When NbRhCu (I4mm) is calculated with DFT-r2SCAN, the density of states within about 0.2 eV of the Fermi level is 0.820 states/eV per atom, the mean Fermi velocity is 2.483 10⁵ m/s, the Drude plasma energy (mean over directions) is 3.621 eV, the Drude plasma energy (in the basal plane) is 3.770 eV, the Drude plasma energy (along c) is 3.303 eV and the resistivity times mean free path, ρλ (mean over directions) is 12.79 10⁻¹⁶ Ω m².